Simulation summary

According to r2SCAN, AgHg2InS4 in Cm has an E_f of -0.4 eV/atom.

At the r2SCAN+rVV10 level, monoclinic CoSnAs (cobalt tin arsenide) in P2_1/c shows an E_f of -0.1 eV/atom.

At the r2SCAN+rVV10 level, Be2SnSiAs4 in I-4 shows an E_f of -0.3 eV/atom.

At the r2SCAN+rVV10 level, tetragonal La-Mg compound La4Mg in I4/mmm shows an E_f of -0.1 eV/atom.

According to r2SCANh, rhombohedral CaVO2 (calcium vanadium oxide) in R-3m has an E_f of -2.9 eV/atom.

According to r2SCAN, tetragonal HgCd3Te4 (mercury cadmium telluride) in I-42m has an E_f of -0.5 eV/atom.

According to HSE06+D3, monoclinic Cu2CdSnTe3S in Cm has an E_f of -0.3 eV/atom.

According to HSE06, KBiW2O8 in C2/c has an E_f of -2.0 eV/atom.

At the r2SCAN+rVV10 level, c-Si shows an E_f of 0.0 eV/atom.

According to r2SCAN, orthorhombic Ba-Pd-In compound BaPdIn in Pbcm has an E_f of -0.7 eV/atom.

At the PBEsol level, tetragonal YCuOSe in P4/nmm shows an E_f of -2.0 eV/atom.

According to r2SCAN+rVV10, KV2Te3 in P21/m has an E_f of -0.7 eV/atom.

According to r2SCAN, MgPd2In3 in Cmcm has an E_f of -0.5 eV/atom.

According to r2SCAN, BaF2 in P63/mmc has an E_f of -4.1 eV/atom. When BaF2 (Fm-3m) is measured, the formation enthalpy is -1200 kJ/mol, or -4.146 eV/atom (298 K).

At the r2SCAN+rVV10 level, cubic In7GaP8 (indium gallium phosphide) in F-43m shows an E_f of -0.4 eV/atom.

According to r2SCAN, pyrite-type SiN2 has an E_f of -0.6 eV/atom.

According to r2SCAN+rVV10, orthorhombic K2LiGaAs2 (potassium lithium gallium arsenide) in Cmce has an E_f of -0.7 eV/atom.

According to r2SCAN+U, triclinic FeVMoO7 (iron vanadium molybdenum oxide) in P-1 has an E_f of -2.0 eV/atom.

According to r2SCAN+rVV10, orthorhombic Ba2CaP2 (barium calcium phosphide) in Ibam has an E_f of -1.3 eV/atom.

At the r2SCAN+rVV10 level, monoclinic Cd2Sn2SbAs3 in C2 shows an E_f of -0.1 eV/atom.

According to r2SCAN, tetragonal Ag2ZnGeTe4 in I-4 has an E_f of -0.2 eV/atom.

At the r2SCAN+rVV10 level, Ag18Bi5GaSe18 in P3 (no spin) shows an E_f of -0.2 eV/atom.

According to r2SCAN, orthorhombic SrNdCuS3 (strontium neodymium copper sulfide) in Pnma has an E_f of -1.9 eV/atom.

At the r2SCAN+rVV10 level, cubic In3GaP4 (indium gallium phosphide) in P-43m shows an E_f of -0.4 eV/atom.

According to r2SCAN, hexagonal Th5Pb3Ge (thorium lead germanide) in P6_3/mcm has an E_f of -0.6 eV/atom.

According to r2SCAN+rVV10, trigonal Dy3SnSe2 (dysprosium tin selenide) in P-3m1 has an E_f of -1.7 eV/atom.

At the r2SCAN level, orthorhombic Ca2NiPtP2 (calcium nickel platinum phosphide) in Pmc2_1 shows an E_f of -1.2 eV/atom.

At the revTPSS level, BaCu3Si2 in Cmcm shows an E_f of -0.3 eV/atom.

At the r2SCAN level, Nb12Al3C8 in P63/mcm (no spin) shows an E_f of -0.7 eV/atom.

According to r2SCAN+rVV10, orthorhombic HfSnO4 (hafnium tin oxide) in Cmmm has an E_f of -2.9 eV/atom.

According to r2SCAN+U, triclinic Ba3Cr4(AsP3O12)(PO4)5 in P1 has an E_f of -2.5 eV/atom.

According to r2SCAN+rVV10, monoclinic HfTeO5 in Cc has an E_f of -2.2 eV/atom.